First-principles data

Ca5LaTl6 in Cmmm | DFT-r2SCAN | electrons per atom (filled shells, Tl 6p) 2.5 | band centre from the Fermi level (filled shells, Tl 6p) -1.51 eV
ScNiBN in P4/nmm | DFT-r2SCAN | electrons per atom (filled shells, Sc 3d) 1.6 | band centre from the Fermi level (filled shells, Sc 3d) -3.87 eV | electrons per atom (filled shells, Ni 3d) 8.7 | band centre from the Fermi level (filled shells, Ni 3d) -2.69 eV | electrons per atom (filled shells, B 2p) 2.3 | band centre from the Fermi level (filled shells, B 2p) -5.04 eV
NbMoGaC in P-3m1 | DFT-r2SCAN | electrons per atom (filled shells, Nb 4d) 4.1 | band centre from the Fermi level (filled shells, Nb 4d) -3.38 eV | electrons per atom (filled shells, Mo 4d) 5.2 | band centre from the Fermi level (filled shells, Mo 4d) -3.49 eV | electrons per atom (filled shells, Ga 4s) 1.1 | band centre from the Fermi level (filled shells, Ga 4s) -6.74 eV
Pb3SbBr3 in P21/m | r2SCAN+rVV10 | electrons per atom (filled shells, Pb 6s) 1.9 | band centre from the valence band top (filled shells, Pb 6s) -7.96 eV | electrons per atom (filled shells, Pb 6p) 1.6 | electrons per atom (filled shells, Sb 5s) 1.6 | band centre from the valence band top (filled shells, Sb 5s) -8.78 eV | electrons per atom (filled shells, Sb 5p) 3.7
C6H18Cl2MnN18O4 in P3 | r2SCAN+rVV10 | electrons per atom (filled shells, N 2p) 3.5 | band centre from the valence band top (filled shells, N 2p) -6.14 eV | electrons per atom (filled shells, H 1s) 0.5 | band centre from the valence band top (filled shells, H 1s) -8.38 eV | electrons per atom (filled shells, Cl 3p) 3.5 | band centre from the valence band top (filled shells, Cl 3p) -3.58 eV
AgFe(CO3)2 in R-3 | r2SCAN+U | electrons per atom (filled shells, O 2p) 4.8 | band centre from the valence band top (filled shells, O 2p) -4.44 eV
K2HfBr6 in P21/c | r2SCAN+rVV10 | electrons per atom (filled shells, K 3p) 6.0 | band centre from the valence band top (filled shells, K 3p) -11.80 eV | electrons per atom (filled shells, Hf 5d) 2.5 | electrons per atom (filled shells, Br 4p) 5.5 | band centre from the valence band top (filled shells, Br 4p) -1.24 eV
BaCu2As2 in I4/mmm | DFT-r2SCAN | electrons per atom (filled shells, Ba 5p) 6.0 | band centre from the Fermi level (filled shells, Ba 5p) -13.52 eV | electrons per atom (filled shells, Cu 3d) 9.7 | band centre from the Fermi level (filled shells, Cu 3d) -3.14 eV | electrons per atom (filled shells, As 4s) 1.8 | band centre from the Fermi level (filled shells, As 4s) -10.97 eV
LaInSn2 in P4/mmm | DFT-r2SCAN | electrons per atom (filled shells, La 5d) 2.4 | band centre from the Fermi level (filled shells, La 5d) -2.59 eV | electrons per atom (filled shells, La 4f) 0.2 | band centre from the Fermi level (filled shells, La 4f) -1.15 eV | electrons per atom (filled shells, In 5s) 1.3 | band centre from the Fermi level (filled shells, In 5s) -4.99 eV
Ti2CoZn2 in I4/mmm | DFT-r2SCAN | electrons per atom (filled shells, Ti 3d) 3.1 | band centre from the Fermi level (filled shells, Ti 3d) -1.82 eV | electrons per atom (filled shells, Co 3d) 7.8 | band centre from the Fermi level (filled shells, Co 3d) -2.55 eV | electrons per atom (filled shells, Zn 3d) 10 | band centre from the Fermi level (filled shells, Zn 3d) -7.64 eV
C18H12F4MnN2O6 in P-1 | r2SCAN+rVV10 | electrons per atom (filled shells, N 2p) 3.4 | band centre from the valence band top (filled shells, N 2p) -5.35 eV | electrons per atom (filled shells, H 1s) 0.6 | band centre from the valence band top (filled shells, H 1s) -7.47 eV | electrons per atom (filled shells, Mn 3d) 5.2 | band centre from the valence band top (filled shells, Mn 3d) -1.80 eV
LaRh3BP in Cmcm | DFT-r2SCAN | electrons per atom (filled shells, La 5d) 1.9 | band centre from the Fermi level (filled shells, La 5d) -3.06 eV | electrons per atom (filled shells, La 4f) 0.2 | band centre from the Fermi level (filled shells, La 4f) -2.07 eV | electrons per atom (filled shells, Rh 4d) 8.2 | band centre from the Fermi level (filled shells, Rh 4d) -3.29 eV
Sc4P3S in Cmmm | DFT-r2SCAN | electrons per atom (filled shells, Sc 3d) 1.8 | band centre from the Fermi level (filled shells, Sc 3d) -3.38 eV | electrons per atom (filled shells, P 3p) 4.1 | band centre from the Fermi level (filled shells, P 3p) -3.25 eV | electrons per atom (filled shells, S 3p) 4.8 | band centre from the Fermi level (filled shells, S 3p) -5.01 eV
CsTlSO4 in Cmcm | DFT-r2SCAN | electrons per atom (filled shells, S 3p) 1.2 | band centre from the valence band top (filled shells, S 3p) -6.13 eV | electrons per atom (filled shells, O 2p) 4.9 | band centre from the valence band top (filled shells, O 2p) -2.86 eV
K2UMoO6 in I4/mmm | r2SCAN+U | electrons per atom (filled shells, K 3p) 6.0 | band centre from the valence band top (filled shells, K 3p) -12.71 eV | electrons per atom (filled shells, U 6d) 1.7 | band centre from the valence band top (filled shells, U 6d) -4.26 eV | electrons per atom (filled shells, U 5f) 2.4 | band centre from the valence band top (filled shells, U 5f) -3.14 eV
Ca2Zn5In in Cmcm | DFT-r2SCAN | electrons per atom (filled shells, Zn 3d) 10 | band centre from the Fermi level (filled shells, Zn 3d) -7.42 eV | electrons per atom (filled shells, In 5s) 1.6 | band centre from the Fermi level (filled shells, In 5s) -5.58 eV | electrons per atom (filled shells, In 5p) 3.4 | band centre from the Fermi level (filled shells, In 5p) -1.85 eV
A15 Mo3Al in Pm-3n | DFT-r2SCAN | electrons per atom (filled shells, Mo 4d) 5.3 | band centre from the Fermi level (filled shells, Mo 4d) -2.70 eV | electrons per atom (filled shells, Al 3p) 2.2 | band centre from the Fermi level (filled shells, Al 3p) -3.27 eV
Cu3B2P2O9(HPO4)(OH)2 in Cc | r2SCAN+U | electrons per atom (filled shells, Cu 3d) 9.2 | band centre from the valence band top (filled shells, Cu 3d) -3.33 eV | electrons per atom (filled shells, H 1s) 0.4 | band centre from the valence band top (filled shells, H 1s) -7.26 eV | electrons per atom (filled shells, B 2p) 1.1 | band centre from the valence band top (filled shells, B 2p) -6.94 eV
LaScF6 in Fm-3m | DFT-r2SCAN | electrons per atom (filled shells, La 5d) 0.8 | band centre from the valence band top (filled shells, La 5d) -1.50 eV | electrons per atom (filled shells, La 4f) 0.2 | band centre from the valence band top (filled shells, La 4f) -0.87 eV | electrons per atom (filled shells, Sc 3d) 1.0 | band centre from the valence band top (filled shells, Sc 3d) -1.59 eV
C13H9N2O3ReS in P-1 | r2SCAN+rVV10 | electrons per atom (filled shells, C 2p) 2.5 | band centre from the valence band top (filled shells, C 2p) -5.79 eV | electrons per atom (filled shells, O 2p) 4.5 | band centre from the valence band top (filled shells, O 2p) -6.31 eV | electrons per atom (filled shells, S 3p) 4.7 | band centre from the valence band top (filled shells, S 3p) -1.83 eV
Y2CoGe3 in Cm | DFT-r2SCAN | electrons per atom (filled shells, Y 4d) 2.2 | band centre from the Fermi level (filled shells, Y 4d) -2.54 eV | electrons per atom (filled shells, Co 3d) 8.0 | band centre from the Fermi level (filled shells, Co 3d) -1.62 eV | electrons per atom (filled shells, Ge 4s) 1.4 | band centre from the Fermi level (filled shells, Ge 4s) -8.78 eV
VMnCo2 in Fm-3m | DFT-r2SCAN | electrons per atom (filled shells, V 3d) 4.0 | band centre from the Fermi level (filled shells, V 3d) -2.30 eV | electrons per atom (filled shells, Mn 3d) 5.7 | band centre from the Fermi level (filled shells, Mn 3d) -2.55 eV | electrons per atom (filled shells, Co 3d) 7.8 | band centre from the Fermi level (filled shells, Co 3d) -2.50 eV
AgBiGe2O6 in C2/c | DFT-r2SCAN | electrons per atom (filled shells, Ge 4s) 0.5 | band centre from the valence band top (filled shells, Ge 4s) -8.21 eV | electrons per atom (filled shells, Ge 4p) 1.0 | band centre from the valence band top (filled shells, Ge 4p) -5.09 eV | electrons per atom (filled shells, O 2p) 5.0 | band centre from the valence band top (filled shells, O 2p) -3.47 eV
TlAg2CoF8 in P2/m | r2SCAN+U | electrons per atom (filled shells, Co 3d) 6.7 | band centre from the valence band top (filled shells, Co 3d) -5.60 eV | electrons per atom (filled shells, F 2p) 5.6 | band centre from the valence band top (filled shells, F 2p) -4.00 eV
Sc2Pt5Zn in Pbam | DFT-r2SCAN | electrons per atom (filled shells, Sc 3d) 1.9 | band centre from the Fermi level (filled shells, Sc 3d) -3.81 eV | electrons per atom (filled shells, Pt 5d) 9.0 | band centre from the Fermi level (filled shells, Pt 5d) -3.97 eV | electrons per atom (filled shells, Zn 3d) 10 | band centre from the Fermi level (filled shells, Zn 3d) -7.73 eV
Cs2USe3 in C2/m | r2SCAN+rVV10 | electrons per atom (filled shells, Cs 5p) 6.0 | band centre from the valence band top (filled shells, Cs 5p) -8.67 eV | electrons per atom (filled shells, U 6d) 2.3 | electrons per atom (filled shells, U 5f) 2.9 | band centre from the valence band top (filled shells, U 5f) -0.62 eV | electrons per atom (filled shells, Se 4p) 4.8
Pb2CdO2IBr in Cm | r2SCAN+rVV10 | electrons per atom (filled shells, Pb 6s) 1.8 | band centre from the valence band top (filled shells, Pb 6s) -6.07 eV | electrons per atom (filled shells, Pb 6p) 1.1 | band centre from the valence band top (filled shells, Pb 6p) -2.70 eV | electrons per atom (filled shells, Cd 4d) 9.9 | band centre from the valence band top (filled shells, Cd 4d) -7.56 eV
Ba4WN4I2 in P21 | r2SCAN+rVV10 | electrons per atom (filled shells, I 5p) 5.7 | band centre from the valence band top (filled shells, I 5p) -2.69 eV
Hf2PS2 in R-3m | r2SCAN+rVV10 | electrons per atom (filled shells, Hf 5d) 2.9 | electrons per atom (filled shells, P 3p) 3.9 | band centre from the Fermi level (filled shells, P 3p) -4.50 eV | electrons per atom (filled shells, S 3p) 4.5 | band centre from the Fermi level (filled shells, S 3p) -3.74 eV
MgInGa2 in P4/mmm | DFT-r2SCAN | electrons per atom (filled shells, In 5s) 1.2 | band centre from the Fermi level (filled shells, In 5s) -5.34 eV | electrons per atom (filled shells, In 5p) 2.1 | band centre from the Fermi level (filled shells, In 5p) -4.05 eV | electrons per atom (filled shells, Ga 4s) 1.4 | band centre from the Fermi level (filled shells, Ga 4s) -5.49 eV
Y3Mg3PtCuGa in P-6 | DFT-r2SCAN | electrons per atom (filled shells, Ga 4s) 1.3 | band centre from the Fermi level (filled shells, Ga 4s) -6.24 eV | electrons per atom (filled shells, Ga 4p) 2.9 | band centre from the Fermi level (filled shells, Ga 4p) -1.65 eV
CaMg14Ti in Pm | DFT-r2SCAN | electrons per atom (filled shells, Ti 3d) 3.3 | band centre from the Fermi level (filled shells, Ti 3d) -0.83 eV